Relaxed structures from a DFT study of S on C's site at the C core of the Frank partial of vacancy type in SiC (P63mc)

They can include metastable forms and reference structures, such as a clean host or a free molecule. Learned potentials proposed many of the starting structures, and made any amorphous part.

The defect in the dipole's cell (C359SSi360, charge +1, net moment 1 μB), relaxed in r2SCAN:
720
Lattice="15.9459 -19.0004 0.0069 16.0182 19.0004 0.1043 0 0 12.3107" pbc="T T T"
C 15.938 -9.073 0.033
C 14.206 -6.493 0.04
C 10.748 -3.736 0.031
Si 21.262 -10.877 0.052
C 21.254 -8.992 0.056
Si 19.475 -8.43 0.052
Si 24.799 -8.041 0.066
C 19.486 -6.544 0.07
Si 15.992 -5.932 0.061
Si 21.241 -5.864 0.075
C 16.045 -4.062 0.092
C 21.259 -3.999 0.092
Si 12.589 -3.355 0.078
Si 17.808 -3.438 0.102
C 17.89 -1.566 0.14
Si 16.154 -0.938 0.144
Si 21.366 -0.913 0.146
C 8.976 2.843 0.115
C 14.292 3.404 0.145
C 19.49 3.422 0.149
Si 10.737 3.74 0.137
Si 21.245 3.99 0.144
Si 16.032 4.055 0.141
C 10.683 5.596 0.109
Si 7.11 5.745 0.072
C 16.007 5.928 0.117
C 21.272 5.852 0.106
Si 12.456 6.371 0.111
Si 17.768 6.571 0.112
C 7.124 7.651 0.068
C 12.466 8.248 0.093
C 17.767 8.464 0.091
Si 10.658 8.678 0.085
Si 15.99 9.078 0.09
C 10.663 10.559 0.067
C 12.764 -1.533 0.151
Si 11.079 -0.894 0.19
C 11.109 0.901 0.237
C 16.137 0.927 0.175
Si 14.404 1.545 0.18
Si 19.542 1.551 0.212
C 21.277 0.916 0.297
Si 9.313 1.022 0.311
C 25.255 0.462 1.349
C 8.055 -3.423 1.398
C 16.766 -16.746 1.496
C 18.605 -14.189 1.543
C 13.225 -14.037 1.512
Si 15.022 -13.484 1.528
C 9.728 -11.102 1.52
Si 13.284 -10.825 1.541
C 7.948 -8.395 1.5
Si 11.521 -8.159 1.536
C 11.534 -6.278 1.547
C 6.175 -5.685 1.487
Si 8.001 -5.304 1.464
C 2.633 -2.892 1.468
Si 4.462 -2.287 1.472
Si 24.232 -1.104 1.54
C 4.44 -0.339 1.495
Si 0.761 0.331 1.456
Si 27.177 0.532 1.488
Si 2.641 2.893 1.51
Si 20.389 -13.494 1.564
C 15.038 -11.568 1.551
C 20.394 -11.574 1.581
Si 18.601 -10.986 1.571
C 18.598 -9.09 1.585
C 13.27 -8.934 1.554
C 23.925 -8.748 1.604
Si 16.831 -8.454 1.578
Si 22.12 -8.302 1.6
C 16.851 -6.567 1.599
C 22.122 -6.436 1.611
Si 18.616 -5.935 1.611
Si 13.354 -5.843 1.582
Si 23.869 -5.711 1.602
C 18.656 -4.063 1.636
C 13.419 -3.994 1.622
C 23.848 -3.891 1.598
Si 15.203 -3.423 1.637
Si 20.405 -3.403 1.639
Si 9.878 -3.061 1.571
Si 25.5 -2.978 1.595
C 29.107 -2.934 1.574
C 30.876 -0.304 1.555
C 6.311 2.363 1.579
C 27.357 2.522 1.573
Si 29.176 3.028 1.59
Si 8.026 3.309 1.646
Si 23.872 3.8 1.579
C 8.02 5.213 1.623
C 23.928 5.647 1.591
Si 25.749 6.001 1.607
Si 9.771 6.093 1.642
Si 20.412 6.508 1.643
C 9.794 7.975 1.626
Si 7.98 8.375 1.607
C 15.121 8.42 1.632
C 20.415 8.391 1.623
Si 23.992 8.715 1.61
Si 13.327 8.938 1.629
Si 18.653 9.077 1.627
C 13.319 10.838 1.609
C 18.642 10.978 1.612
Si 11.51 11.296 1.604
Si 22.202 11.401 1.608
Si 16.857 11.634 1.608
C 11.497 13.211 1.592
C 16.843 13.559 1.592
Si 13.216 14.086 1.586
Si 18.639 14.179 1.591
Si 14.964 16.756 1.568
C 15.306 -1.56 1.684
C 20.501 -1.543 1.679
C 10.06 -1.233 1.725
Si 13.586 -0.926 1.702
Si 18.744 -0.937 1.685
C 13.587 0.917 1.731
C 18.702 0.927 1.74
Si 16.966 1.561 1.716
C 11.674 3.309 1.688
C 16.895 3.437 1.683
C 22.088 3.361 1.687
Si 13.409 3.985 1.681
Si 18.641 4.055 1.683
C 13.367 5.835 1.654
C 18.638 5.932 1.654
Si 15.123 6.534 1.652
C 8.862 -0.179 1.848
Si 11.852 1.497 1.77
Si 22.168 1.516 1.875
Si 6.119 0.455 2.029
C 7.52 -0.751 2.166
Si 24.474 1.276 2.834
Si 7.238 -2.54 2.855
C 14.026 -16.69 3.022
Si 15.854 -16.091 3.039
Si 8.855 -7.872 3.044
C 8.851 -5.979 3.023
Si 5.324 -4.939 3.022
C 5.374 -2.969 2.993
C 1.649 -0.319 3.003
Si 3.453 0.317 3.02
C 15.902 -14.167 3.065
Si 17.698 -13.543 3.083
Si 12.375 -13.298 3.054
C 17.712 -11.628 3.105
C 12.381 -11.386 3.075
Si 15.938 -10.966 3.095
Si 21.258 -10.874 3.13
Si 10.636 -10.577 3.063
C 15.937 -9.072 3.111
C 21.253 -8.99 3.134
C 10.606 -8.687 3.07
Si 14.182 -8.37 3.1
Si 19.474 -8.429 3.13
Si 24.799 -8.041 3.143
C 14.206 -6.493 3.121
C 19.486 -6.543 3.147
C 24.802 -6.171 3.14
Si 15.991 -5.931 3.14
Si 10.68 -5.594 3.087
Si 26.522 -5.271 3.137
C 10.733 -3.732 3.125
Si 22.997 -3.316 3.136
C 26.494 -3.341 3.131
Si 28.153 -2.335 3.108
C 23.162 -1.42 3.11
C 28.049 -0.27 3.05
Si 29.941 0.357 3.091
C 3.548 2.261 3.054
Si 5.349 3.009 3.1
C 24.692 3.094 3.098
Si 26.536 3.325 3.12
C 5.35 4.93 3.11
C 26.595 5.247 3.143
Si 23.07 6.328 3.141
C 7.122 7.66 3.145
C 23.074 8.202 3.148
C 10.662 10.559 3.144
C 21.304 10.845 3.149
C 15.973 10.981 3.15
Si 14.172 11.55 3.145
Si 19.541 11.59 3.147
C 14.145 13.491 3.128
C 19.537 13.518 3.13
Si 15.924 14.187 3.127
C 15.892 16.116 3.11
Si 17.707 16.754 3.109
Si 21.241 -5.863 3.152
C 16.044 -4.062 3.172
C 21.26 -3.999 3.17
Si 12.573 -3.351 3.163
Si 17.808 -3.438 3.181
C 17.889 -1.565 3.219
C 12.722 -1.526 3.24
Si 16.153 -0.937 3.225
Si 21.367 -0.913 3.224
C 8.961 2.834 3.194
C 14.294 3.405 3.223
C 19.491 3.422 3.226
Si 10.722 3.733 3.216
Si 21.246 3.991 3.221
Si 16.033 4.055 3.218
C 10.678 5.593 3.187
Si 7.106 5.76 3.151
C 16.007 5.928 3.194
C 21.272 5.852 3.184
Si 12.452 6.369 3.189
Si 17.768 6.571 3.19
C 12.465 8.247 3.171
C 17.766 8.464 3.169
Si 10.657 8.679 3.162
Si 21.319 8.953 3.159
Si 15.989 9.077 3.168
Si 11.014 -0.896 3.274
C 11.031 0.895 3.31
C 16.136 0.928 3.254
Si 14.402 1.546 3.261
Si 19.545 1.552 3.289
C 21.28 0.916 3.375
Si 9.204 0.974 3.379
Si 6.048 0.458 4.398
C 25.255 0.462 4.427
Si 7.98 -5.238 4.535
C 8.015 -3.333 4.46
C 2.614 -2.897 4.54
Si 4.434 -2.281 4.535
Si 0.734 0.331 4.547
C 16.752 -16.745 4.579
C 18.597 -14.18 4.625
C 13.224 -14.037 4.59
Si 15.021 -13.484 4.606
C 15.038 -11.567 4.629
C 9.728 -11.101 4.598
Si 13.283 -10.824 4.619
C 13.269 -8.934 4.632
C 7.945 -8.393 4.581
Si 11.52 -8.156 4.615
C 11.532 -6.276 4.628
C 6.172 -5.673 4.562
Si 24.233 -1.104 4.618
C 4.322 -0.34 4.563
C 30.86 -0.306 4.64
Si 27.176 0.531 4.566
Si 2.624 2.901 4.593
Si 14.957 16.754 4.647
Si 20.378 -13.475 4.655
C 20.39 -11.561 4.666
Si 18.598 -10.981 4.651
C 18.597 -9.087 4.663
C 23.925 -8.746 4.682
Si 16.83 -8.453 4.656
Si 22.119 -8.301 4.678
C 16.851 -6.566 4.676
C 22.121 -6.435 4.688
Si 18.617 -5.935 4.689
Si 13.352 -5.84 4.661
Si 23.869 -5.711 4.68
C 18.657 -4.063 4.713
C 13.414 -3.991 4.7
C 23.848 -3.891 4.676
Si 15.199 -3.422 4.714
Si 20.406 -3.403 4.716
Si 9.831 -3.027 4.658
Si 25.5 -2.978 4.673
C 29.103 -2.936 4.653
C 6.267 2.418 4.65
C 27.356 2.521 4.65
Si 29.174 3.028 4.669
Si 8.011 3.316 4.716
Si 23.873 3.8 4.657
C 8.016 5.221 4.698
C 23.928 5.647 4.669
C 13.366 5.835 4.731
C 18.638 5.932 4.732
Si 25.749 6.001 4.685
Si 9.769 6.095 4.718
Si 15.122 6.534 4.729
Si 20.412 6.509 4.72
C 9.793 7.978 4.703
Si 7.979 8.378 4.686
C 15.121 8.42 4.71
C 20.415 8.392 4.701
Si 23.991 8.717 4.689
Si 13.327 8.938 4.706
Si 18.653 9.079 4.703
C 13.318 10.838 4.687
C 18.642 10.98 4.687
Si 11.509 11.295 4.681
Si 22.204 11.412 4.684
Si 16.856 11.633 4.685
C 11.495 13.21 4.67
C 16.84 13.556 4.668
Si 13.214 14.085 4.664
Si 18.634 14.178 4.665
C 15.295 -1.557 4.759
C 20.503 -1.543 4.756
C 9.95 -1.192 4.829
Si 13.57 -0.922 4.776
Si 18.746 -0.937 4.761
C 13.566 0.921 4.799
C 18.704 0.928 4.817
Si 11.82 1.493 4.833
Si 16.969 1.562 4.791
C 11.672 3.309 4.759
C 16.897 3.438 4.76
C 22.089 3.361 4.765
Si 13.407 3.984 4.755
Si 18.642 4.056 4.76
C 8.732 -0.067 5
Si 22.168 1.516 4.953
C 7.242 -0.524 5.501
Si 7.167 -2.488 5.92
Si 24.474 1.276 5.913
C 14.022 -16.69 6.103
Si 15.848 -16.09 6.12
C 15.899 -14.166 6.145
Si 12.374 -13.298 6.132
Si 10.634 -10.574 6.14
C 10.602 -8.682 6.146
Si 8.851 -7.857 6.117
C 8.841 -5.955 6.09
Si 5.314 -4.942 6.092
C 5.341 -2.988 6.058
C 1.648 -0.316 6.089
C 28.045 -0.271 6.132
Si 3.46 0.324 6.085
C 3.54 2.263 6.13
Si 17.694 -13.54 6.164
C 17.71 -11.625 6.185
C 12.38 -11.385 6.153
Si 15.936 -10.964 6.174
Si 21.258 -10.869 6.212
C 15.937 -9.072 6.188
C 21.253 -8.987 6.214
Si 14.182 -8.369 6.177
Si 19.473 -8.427 6.208
Si 24.799 -8.041 6.222
C 14.207 -6.493 6.196
C 19.486 -6.543 6.225
C 24.801 -6.171 6.219
Si 15.992 -5.931 6.216
Si 21.241 -5.863 6.23
Si 10.672 -5.58 6.16
Si 26.521 -5.271 6.216
C 16.045 -4.062 6.247
C 21.261 -3.998 6.247
C 10.722 -3.714 6.197
Si 12.564 -3.344 6.237
Si 22.997 -3.316 6.214
C 26.493 -3.342 6.21
Si 28.152 -2.336 6.187
C 23.163 -1.42 6.188
Si 29.933 0.356 6.174
Si 5.345 2.993 6.166
C 24.692 3.094 6.176
Si 26.536 3.324 6.198
C 5.348 4.926 6.194
C 26.595 5.247 6.221
Si 7.103 5.76 6.228
Si 23.07 6.328 6.219
C 7.121 7.661 6.224
C 12.465 8.249 6.249
C 23.073 8.202 6.225
C 17.766 8.465 6.246
Si 10.658 8.679 6.24
Si 21.319 8.956 6.235
Si 15.989 9.077 6.245
C 10.662 10.56 6.222
C 21.304 10.849 6.224
C 15.973 10.981 6.227
Si 14.172 11.55 6.222
Si 19.538 11.589 6.223
C 14.145 13.491 6.206
C 19.53 13.513 6.206
Si 15.924 14.187 6.204
C 15.891 16.116 6.189
Si 17.706 16.756 6.186
Si 17.808 -3.437 6.257
C 17.89 -1.565 6.293
C 12.701 -1.516 6.31
Si 10.988 -0.88 6.343
Si 16.153 -0.936 6.296
Si 21.368 -0.913 6.301
C 16.134 0.929 6.324
Si 14.399 1.548 6.326
C 8.973 2.859 6.263
C 14.294 3.407 6.296
C 19.491 3.422 6.304
Si 10.728 3.74 6.287
Si 21.246 3.991 6.299
Si 16.033 4.056 6.294
C 10.682 5.598 6.262
C 16.008 5.929 6.271
C 21.272 5.852 6.261
Si 12.454 6.371 6.266
Si 17.768 6.572 6.267
C 11.032 0.908 6.393
Si 19.545 1.552 6.367
C 21.28 0.916 6.453
Si 9.209 1.013 6.455
Si 6.296 0.275 7.328
C 8.003 -3.302 7.53
C 25.254 0.463 7.507
C 6.171 -5.669 7.636
Si 7.976 -5.223 7.603
C 2.622 -2.895 7.618
Si 4.446 -2.294 7.591
C 4.452 -0.339 7.552
Si 0.739 0.331 7.623
Si 27.175 0.532 7.647
C 16.753 -16.744 7.659
C 18.597 -14.181 7.704
C 13.224 -14.036 7.669
Si 15.02 -13.483 7.686
Si 20.379 -13.478 7.729
C 15.037 -11.567 7.708
C 20.39 -11.564 7.747
C 9.727 -11.101 7.675
Si 18.598 -10.982 7.731
Si 13.282 -10.824 7.696
C 18.597 -9.087 7.742
C 13.268 -8.933 7.709
Si 16.831 -8.453 7.734
C 7.945 -8.391 7.653
Si 11.519 -8.154 7.689
C 11.532 -6.272 7.697
Si 13.353 -5.839 7.733
Si 9.829 -3.016 7.732
C 29.105 -2.936 7.732
Si 24.232 -1.104 7.696
C 30.863 -0.305 7.721
C 6.317 2.322 7.658
C 27.355 2.521 7.73
Si 2.624 2.901 7.664
Si 29.174 3.028 7.749
Si 23.872 3.8 7.735
C 23.928 5.646 7.746
C 11.496 13.211 7.748
C 16.841 13.558 7.746
Si 13.215 14.086 7.742
Si 18.637 14.177 7.741
Si 14.96 16.755 7.726
C 23.925 -8.747 7.76
Si 22.12 -8.301 7.757
C 16.852 -6.566 7.753
C 22.122 -6.435 7.767
Si 18.617 -5.935 7.766
Si 23.869 -5.71 7.758
C 18.657 -4.063 7.79
C 13.416 -3.991 7.769
C 23.848 -3.89 7.755
Si 15.201 -3.422 7.787
Si 20.406 -3.403 7.793
Si 25.5 -2.978 7.751
C 15.301 -1.557 7.828
C 20.502 -1.543 7.833
Si 13.579 -0.921 7.838
Si 18.746 -0.937 7.837
Si 8.027 3.315 7.777
C 11.68 3.316 7.832
C 16.895 3.438 7.836
C 22.088 3.361 7.843
Si 13.413 3.988 7.831
Si 18.641 4.056 7.837
C 8.019 5.219 7.774
C 13.369 5.838 7.808
C 18.638 5.933 7.809
Si 25.748 6.001 7.762
Si 9.773 6.096 7.794
Si 15.124 6.536 7.806
Si 20.412 6.509 7.797
C 9.794 7.978 7.781
Si 7.98 8.377 7.764
C 15.122 8.422 7.788
C 20.415 8.392 7.777
Si 23.991 8.718 7.763
Si 13.328 8.939 7.784
Si 18.653 9.078 7.781
C 13.318 10.838 7.765
C 18.642 10.979 7.765
Si 11.51 11.296 7.759
Si 22.205 11.414 7.759
Si 16.857 11.634 7.763
C 9.966 -1.185 7.918
C 13.583 0.922 7.868
C 18.703 0.928 7.893
Si 11.848 1.504 7.896
Si 16.967 1.562 7.865
Si 22.167 1.516 8.031
C 8.77 -0.063 8.099
C 7.285 -0.538 8.664
Si 7.184 -2.509 9.025
Si 24.473 1.276 8.991
C 5.353 -2.993 9.135
C 1.694 -0.318 9.146
Si 3.519 0.323 9.113
C 14.026 -16.69 9.182
Si 15.853 -16.09 9.199
C 15.901 -14.167 9.224
Si 17.696 -13.544 9.243
Si 12.374 -13.297 9.21
C 12.38 -11.385 9.231
Si 10.635 -10.575 9.216
C 10.604 -8.684 9.221
Si 8.854 -7.864 9.187
C 8.848 -5.964 9.154
Si 10.679 -5.585 9.231
Si 5.318 -4.949 9.169
C 28.049 -0.27 9.211
C 3.561 2.254 9.191
Si 5.366 2.958 9.195
C 17.711 -11.629 9.263
Si 15.937 -10.965 9.252
Si 21.26 -10.874 9.289
C 15.938 -9.072 9.266
C 21.254 -8.99 9.292
Si 14.183 -8.369 9.253
Si 19.475 -8.429 9.286
Si 24.799 -8.041 9.3
C 14.207 -6.493 9.271
C 19.486 -6.544 9.303
C 24.802 -6.171 9.297
Si 15.993 -5.932 9.293
Si 21.241 -5.863 9.308
Si 26.522 -5.27 9.294
C 16.046 -4.062 9.322
C 21.26 -3.998 9.325
C 10.731 -3.719 9.265
Si 17.809 -3.438 9.333
Si 12.577 -3.348 9.308
Si 22.996 -3.316 9.292
C 26.495 -3.341 9.288
Si 28.154 -2.335 9.266
C 23.161 -1.42 9.266
Si 29.941 0.357 9.254
C 8.989 2.862 9.337
C 24.691 3.094 9.254
Si 26.535 3.325 9.276
C 5.364 4.896 9.252
C 26.594 5.247 9.298
C 10.686 5.6 9.34
Si 7.11 5.753 9.303
C 16.008 5.929 9.349
C 21.272 5.852 9.338
Si 23.07 6.327 9.296
Si 12.458 6.373 9.343
Si 17.768 6.571 9.344
C 7.123 7.655 9.302
C 12.467 8.25 9.327
C 23.073 8.202 9.301
C 17.766 8.464 9.323
Si 10.658 8.679 9.318
Si 21.319 8.954 9.311
Si 15.99 9.078 9.323
C 10.663 10.559 9.3
C 21.305 10.848 9.3
C 15.974 10.982 9.305
Si 14.173 11.551 9.3
Si 19.539 11.587 9.3
C 14.147 13.493 9.284
C 19.533 13.512 9.284
Si 15.927 14.189 9.282
C 15.901 16.119 9.267
Si 17.72 16.755 9.261
C 17.891 -1.566 9.369
C 12.74 -1.524 9.377
Si 11.047 -0.883 9.4
Si 16.156 -0.937 9.37
Si 21.366 -0.913 9.379
C 16.138 0.928 9.402
Si 14.405 1.547 9.403
Si 19.543 1.552 9.444
C 14.294 3.406 9.375
C 19.49 3.422 9.381
Si 10.743 3.747 9.364
Si 21.245 3.99 9.376
Si 16.033 4.056 9.372
C 11.09 0.909 9.457
C 21.278 0.916 9.53
Si 9.289 1.039 9.497
Si 6.233 0.376 10.276
C 8.037 -3.361 10.611
C 4.479 -0.338 10.62
C 25.254 0.463 10.584
C 16.771 -16.747 10.733
C 13.224 -14.036 10.746
C 7.947 -8.394 10.729
C 6.177 -5.678 10.715
Si 7.998 -5.273 10.676
C 2.637 -2.892 10.698
Si 4.465 -2.304 10.665
Si 0.779 0.331 10.698
Si 27.176 0.532 10.723
C 6.324 2.316 10.723
Si 2.647 2.889 10.741
C 18.607 -14.192 10.778
Si 15.02 -13.484 10.763
Si 20.393 -13.506 10.805
C 15.037 -11.568 10.785
C 20.396 -11.581 10.82
C 9.728 -11.101 10.752
Si 18.602 -10.989 10.807
Si 13.283 -10.825 10.774
C 18.6 -9.092 10.819
C 13.27 -8.934 10.786
C 23.925 -8.749 10.838
Si 16.832 -8.455 10.811
Si 22.12 -8.302 10.834
Si 11.521 -8.158 10.765
C 16.851 -6.567 10.831
C 22.122 -6.435 10.844
C 11.535 -6.278 10.772
Si 18.617 -5.935 10.844
Si 13.356 -5.842 10.81
Si 23.869 -5.71 10.836
C 13.422 -3.994 10.845
C 23.848 -3.89 10.832
Si 9.868 -3.037 10.807
Si 25.5 -2.977 10.829
C 29.109 -2.933 10.809
Si 24.232 -1.104 10.774
C 30.886 -0.303 10.795
C 27.356 2.522 10.807
Si 29.174 3.029 10.825
Si 23.872 3.8 10.813
C 23.927 5.647 10.824
Si 25.748 6.001 10.839
Si 7.98 8.374 10.842
Si 23.992 8.715 10.84
C 13.319 10.839 10.843
C 18.641 10.977 10.842
Si 11.511 11.296 10.837
Si 22.205 11.404 10.837
Si 16.857 11.634 10.84
C 11.497 13.211 10.826
C 16.844 13.56 10.824
Si 13.217 14.087 10.82
Si 18.64 14.176 10.818
Si 14.968 16.757 10.804
C 18.656 -4.063 10.868
Si 15.206 -3.423 10.864
Si 20.405 -3.403 10.871
C 15.312 -1.56 10.906
C 20.501 -1.543 10.911
Si 13.594 -0.924 10.919
Si 18.744 -0.937 10.916
Si 16.966 1.561 10.946
Si 8.041 3.306 10.856
C 11.68 3.313 10.916
C 16.894 3.437 10.915
C 22.088 3.361 10.92
Si 13.414 3.987 10.912
Si 18.64 4.055 10.916
C 8.022 5.209 10.852
C 13.369 5.837 10.887
C 18.638 5.932 10.887
Si 9.775 6.093 10.873
Si 15.125 6.535 10.885
Si 20.412 6.508 10.875
C 9.795 7.975 10.859
C 15.122 8.421 10.866
C 20.415 8.391 10.855
Si 13.328 8.939 10.862
Si 18.653 9.076 10.858
C 10.073 -1.204 10.97
C 13.596 0.918 10.95
C 18.701 0.927 10.972
Si 11.866 1.502 10.984
C 8.99 -0.065 11.096
Si 22.166 1.516 11.109
S 7.383 -0.577 11.767
Si 24.473 1.276 12.068
C 8.856 -5.983 12.239
C 5.349 -3.011 12.227
Si 7.2 -2.801 12.159
C 1.726 -0.316 12.23
Si 3.578 0.328 12.236
C 14.029 -16.689 12.255
Si 15.857 -16.091 12.272
C 15.903 -14.168 12.298
Si 17.7 -13.547 12.317
Si 12.374 -13.298 12.287
C 17.712 -11.631 12.338
C 12.381 -11.386 12.308
Si 15.938 -10.966 12.328
Si 10.637 -10.577 12.295
C 10.607 -8.688 12.3
Si 14.183 -8.37 12.332
Si 8.858 -7.875 12.268
Si 10.686 -5.598 12.31
Si 5.306 -4.985 12.255
Si 28.155 -2.334 12.341
C 23.161 -1.42 12.344
C 28.051 -0.269 12.284
Si 29.945 0.358 12.324
C 3.579 2.248 12.279
Si 5.388 2.912 12.313
C 24.691 3.094 12.331
C 5.374 4.874 12.335
C 15.906 16.122 12.344
Si 17.731 16.759 12.343
C 24.802 -6.171 12.374
Si 26.522 -5.27 12.371
Si 22.996 -3.316 12.37
C 26.495 -3.341 12.365
Si 26.535 3.325 12.353
C 26.595 5.247 12.376
Si 23.07 6.327 12.374
C 23.074 8.202 12.379
Si 21.319 8.952 12.39
C 21.304 10.845 12.379
C 15.975 10.982 12.383
Si 14.174 11.551 12.378
Si 19.535 11.58 12.379
C 14.149 13.494 12.362
C 19.525 13.504 12.363
Si 15.929 14.191 12.361
